formula, space group, system, functional, result
Mn3Fe5, Cmm2, at 3 GPa, PBEsol, lattice constant a 2.752 Å; lattice constant b 3.901 Å; lattice constant c 15.77 Å; density 8.712 g/cm³; mean distance to the nearest neighbour 2.379 Å; shortest distance from Fe to its first shell of neighbours 2.387 Å
β-Ge₃N₄, No. 176, "+2% uniaxial strain along [0001], other dimensions held", PBE, "hole mass (harmonic mean over directions) 1.702 m_e; energy relative to the unstrained cell 5.709 meV/atom; uniaxial stress, positive in tension 7.273 GPa"